Computed values

formula; system; theory; remark; result
adlayer of vtms on Cu(111); 1.41 nm² cell, vtms: vinyltrimethylsilane, SiC5H12; optB88-vdW//rev-vdW-DF2; not checked against measurements; "adsorption energy per adsorbate averaged over the adlayer, 0.7 per square nanometre, negative if bound -0.70 eV; adsorption energy per adsorbate averaged over the adlayer, 1.4 per square nanometre, negative if bound -0.73 eV; adsorption energy per adsorbate averaged over the adlayer, 2.1 per square nanometre, negative if bound -0.76 eV"
adlayer of cymene on Ru(0001); 1.59 nm² cell, cymene: p-cymene; rev-vdW-DF2; not checked against measurements; "adsorption energy per adsorbate averaged over the adlayer, 0.6 per square nanometre, negative if bound -2.75 eV; adsorption energy per adsorbate averaged over the adlayer, 1.3 per square nanometre, negative if bound -2.58 eV; adsorption energy per adsorbate averaged over the adlayer, 1.9 per square nanometre, negative if bound -2.39 eV"
adlayer of iPr-dad on Ni/Si-terminated NiSi(111); 1.54 nm² cell, iPr-dad: 1,4-diisopropyl-1,4-diazabutadiene; optB88-vdW//rev-vdW-DF2; "not checked against measurements; the surface itself rearranges; a forced packing, past saturation"; adsorption energy per adsorbate averaged over the adlayer, 3.2 per square nanometre, negative if bound -0.16 eV
PhEt-covered molybdenum (321) surface; 1.67 nm² cell, PhEt: ethylbenzene; rev-vdW-DF2; "not checked against measurements; a forced packing, past saturation"; adsorption energy per adsorbate averaged over the adlayer, 3.0 per square nanometre, negative if bound -1.59 eV
an adlayer of CO on Si-terminated tetragonal MoSi2(112); 1.24 nm² cell; rev-vdW-DF2; not checked against measurements; adsorption energy per adsorbate averaged over the adlayer, 0.8 per square nanometre, negative if bound -0.78 eV
NH₃(ads) layer on TiSi₂(131) (C54 phase, Si/Ti-term., a < b < c); 1.11 nm² of surface per periodic cell; rev-vdW-DF2; "not checked against measurements; at best metastable in rev-vdW-DF2; a forced packing, past saturation"; adsorption energy per adsorbate averaged over the adlayer, 7.2 per square nanometre, negative if bound -0.56 eV
adsorbed 1,5-COD layer on Rh(111); 1.57 nm² cell, cod: 1,5-cyclooctadiene; RPBE//rev-vdW-DF2; "not checked against measurements; the surface itself rearranges; at best metastable in rev-vdW-DF2; a forced packing, past saturation"; adsorption energy per adsorbate averaged over the adlayer, 5.1 per square nanometre, negative if bound 4.13 eV
AlCl adlayer on the W(110) surface; 1.14 nm² of surface per periodic cell; optB88-vdW//rev-vdW-DF2; "not checked against measurements; lies above a mixture of thinner and denser layers in rev-vdW-DF2"; "adsorption energy per adsorbate averaged over the adlayer, 3.5 per square nanometre, negative if bound -2.90 eV; adsorption energy per adsorbate averaged over the adlayer, 5.3 per square nanometre, negative if bound -2.95 eV; adsorption energy per adsorbate averaged over the adlayer, 11.4 per square nanometre, negative if bound -2.59 eV"